Crystal; Space group; System; Functional; Remark; Result
Sc2MnNiO6; P21/c; (010) surface, 5.3 Å film; r2SCAN+rVV10; not the ground state; electron affinity 4.30 eV
RhPtCu2; P4/mmm; neutral Rh vacancy, 32-atom cell, from the pure elements; r²SCAN; -; defect formation energy 0.70 eV
Heusler NbRu2Al; -; Sn_Al defect, substituted fraction x = 1/8; r2SCAN+SOC; -; density of states within about 0.4 eV of the Fermi level 0.330 states/eV per atom
barium triselenide; Pc; Sb_Se defect (site 3 of 3), substituted fraction x = 1/24; PET-OMat-S (machine-learned potential); -; substitution energy 0.86 eV